Compound	Space group	Functional	Total magnetic moment per atom [μB/atom]
GdSBr	P4/nmm, tetragonal	LDA	2.33